r2SCAN + a Boltzmann-Landauer line model predicts that a polycrystalline fluorite CoSi2 interconnect line with no liner (aspect ratio 2, 295 K, diffuse walls, grain length = line width) (remark: not checked against measurements; some of the line model's inputs missed their lab checks; the grain boundaries' resistance may not be converged; a grain boundary is taken without spin, though a magnetic state lies lower; the grain boundaries' resistance may depend on the cell) has a resistivity added by grain-boundary scattering (10 nm wide trench) of 23.5 μΩ cm and a resistivity added by grain-boundary scattering (20 nm wide trench) of 11.7 μΩ cm.